Simulation summary

compound & space group & case & method & zero-phonon line for hole capture in charge state -1 [eV] & dFC (hole capture, initial charge state -1) [eV] & ⟨ħω⟩ (h⁺ capture, initial q = -1) [meV] & lower bound on the electron–phonon coupling strength (Huang–Rhys S) for hole capture at defect charge -1 & classical hole capture barrier from the configuration coordinate diagram (initial charge -1) [eV] & free-to-bound emission peak (radiative hole capture, initial q = -1) [eV] \\
\hline
NbS3 & P21/c & Br on S's site, site 4e at 0.13 0.07 0.92 & r²SCAN+rVV10 with HSE06 band edges & 0.68 & 0.15 & 23 & 6.6 & 0.46 & 0.53 \\